Computed values

| crystal | space group | theory | result |
|---|---|---|---|
| Zr₂IrGa₃ | R3̄m | DFT-r2SCAN | volume 16.7 Å³/atom |
| Si2Te | Cmcm | rVV10 | density of states within about 0.2 eV of the Fermi level 0.171 states/eV per atom |